compound; space group; system; method; result
rhombohedral F3Fe (10-14); -; top layer F, then FeF; r2SCAN+U; outward shift δz of outer F atoms with respect to mid-slab 0.43 Å
Cr2InSe4 (111); No. 227; top layer half a plane of Cr, then In; DFT (r2SCAN); outward shift δz of outer Cr atoms with respect to mid-slab -0.59 Å
Bi2Pt (001); No. 61; top layer Bi, then Pt; r2SCAN+rVV10; outward shift δz of outer Bi atoms with respect to mid-slab -0.09 Å
CoGa2Sc (021); No. 63; top layer Sc, then Ga; DFT (r2SCAN); outward shift δz of outer Sc atoms with respect to mid-slab -0.28 Å
SrNi2F6; P-31m; (10-11) surface, ending in F over F and Ni; r2SCAN+U; outward shift δz of outer F atoms with respect to mid-slab -0.04 Å
AlF3; Cmcm; (110) surface, ending in half a plane of Al2F2 over 4 F; DFT (r2SCAN); "outward shift δz of outer Al atoms with respect to mid-slab -0.77 Å; outward shift δz of outer F atoms with respect to mid-slab 0.83 Å"
La2NSb (101); No. 129; top layer Sb, then La; r2SCAN+rVV10; outward shift δz of outer Sb atoms with respect to mid-slab -0.12 Å
Ba2BiCu2S5 (31-1); No. 12; top layer Cu, then Ba; DFT (r2SCAN); outward shift δz of outer Cu atoms with respect to mid-slab -0.61 Å